DFT results

Crystal  Case  Functional  Remark  Result
zero-bias MIM junction of FE HfO2(001) (Pca2_1) with Mo(110) on both sides  8 cation planes thick, bcc Mo strained to fit the film, abrupt single-domain model, polarization counted from cubic fluorite, with 1/2 O removed and 1/2 N added for each outermost cation at its top interface, polarized away from the top interface, at the interface that the polarization points toward  r2SCAN+rVV10  not checked against measurements  O(film)–Mo(electrode) contacts per unit interface area 8.9 per nm²; min. contact length (film O to electrode Mo) 2.06 Å; interatomic distance averaged over O(film)···Mo(electrode) contacts 2.13 Å; Hf(film)–Mo(electrode) contacts per unit interface area 28.0 per nm²; min. contact length (film Hf to electrode Mo) 2.82 Å; interatomic distance averaged over Hf(film)···Mo(electrode) contacts 3.23 Å
zero-bias MIM junction of FE ZrO2(001) (Pca2_1) with Mo(110) on both sides  8 cation planes thick, bcc Mo strained to fit the film, abrupt single-domain model, polarization counted from cubic fluorite, with 1/2 F added for each outermost cation at its top interface, polarized away from the top interface, at the interface that the polarization points away from  r2SCAN+rVV10  not checked against measurements  O(film)–Mo(electrode) contacts per unit interface area 17.5 per nm²; min. contact length (film O to electrode Mo) 2.05 Å; interatomic distance averaged over O(film)···Mo(electrode) contacts 2.17 Å; F(film)–Mo(electrode) contacts per unit interface area 5.0 per nm²; min. contact length (film F to electrode Mo) 2.18 Å; interatomic distance averaged over F(film)···Mo(electrode) contacts 2.27 Å